Computed values

* monoclinic HfO2 in P21/c, Hf vacancy: HSE (remark: the host may rearrange around v_Hf(0)) μ$_{spin}$(q = 0) 0 μB
* silicon-I, Si$_{\mathrm{i}}$-Te$_{\mathrm{Si}}$: HSE (remark: the host may rearrange around Te_Si–Si_i(0)) μ$_{spin}$(q = 0) 0 μB